{"formula": "tetragonal CuGa2AsS2", "sg": "I-4m2", "xc": "TM", "remark": "doubtful: it includes the strain energy of another functional's geometry", "formation energy [eV per atom]": -0.44}
{"formula": "tetragonal Sr2SeH2", "sg": "I4/mmm", "xc": "RPA@r²SCAN", "formation energy [eV per atom]": -1.30}
{"formula": "monoclinic MgSnHg2S4", "sg": "Cm", "xc": "PBEsol", "formation energy [eV per atom]": -0.52}
{"formula": "YCrF6", "sg": "R-3", "xc": "r2SCAN", "formation energy [eV per atom]": -3.75}
{"formula": "monoclinic V3S3SeTe2", "sg": "Cm", "xc": "PBEsol", "remark": "doubtful: it includes the strain energy of another functional's geometry", "formation energy [eV per atom]": -0.74}
{"formula": "rhombohedral BiAlO3", "sg": "R3c", "xc": "MS1", "formation energy [eV per atom]": -2.13}
{"formula": "trigonal Ag2HfP2", "sg": "P-3m1", "xc": "r2SCAN", "formation energy [eV per atom]": -0.45}
{"formula": "tetragonal LaAuSi", "sg": "I-4m2", "xc": "HSE06", "remark": "doubtful: it includes the strain energy of another functional's geometry", "formation energy [eV per atom]": -0.88}
{"formula": "Pd2CuGa", "sg": "P4/mmm", "xc": "r²SCAN+rVV10", "formation energy [eV per atom]": -0.49}
{"formula": "monoclinic Zn2Sn2P3As", "sg": "C2", "xc": "r2SCAN", "formation energy [eV per atom]": -0.27}
{"formula": "tetragonal Mg4Zn3In", "sg": "P4/mmm", "xc": "r²SCAN+D3(BJ)", "formation energy [eV per atom]": -0.07}
{"formula": "orthorhombic TaTiSi2", "sg": "Amm2", "xc": "r²SCAN+SOC", "formation energy [eV per atom]": -0.63}
{"formula": "Ag2BaGeCl6", "sg": "R3", "xc": "r2SCAN", "formation energy [eV per atom]": -1.35}
{"formula": "cubic Hf2MoPd", "sg": "Fm-3m", "xc": "PBEsol", "formation energy [eV per atom]": -0.42}
{"formula": "Ga5AlP4As2", "sg": "P3m1", "xc": "PET-MAD-S 1.6 (machine-learned potential)", "formation energy [eV per atom]": -0.36}
{"formula": "Be2Nb", "sg": "P6/mmm", "xc": "LAK", "formation energy [eV per atom]": -0.24, "experiment": "Be2Nb (Fd-3m): formation enthalpy = -61.09 kJ/mol (298.15 K)"}